| Compound | Symmetry | Method | Remark | ω_max(Γ) [cm^-1] |
|---|---|---|---|---|
| TaNb2CN2 | Imm2 | PBE | without LO-TO splitting | 717 |